Within r2SCAN+rVV10, the reaction Hf-O + CH3OH → Hf-OCH3 + H-O of one molecule with one Hf-O bond in HfO2 glass (at one 2.17 Å bond picked as typical, with the attacked Hf bonded to 7 O, and the leaving O to 4 Hf at angles of 101°, 106° and 130° to the bond, in the product) (remark: a learned potential made the glass; other bonds change too; the attacked bond doesn't fully break) is found to have a q_Bader(attacked Hf) of 2.66 e, a net Bader charge on the departing O of -1.32 e, a q_Bader(O of the molecule) of -1.21 e and a Bader charge on the transferred H atom of 0.62 e.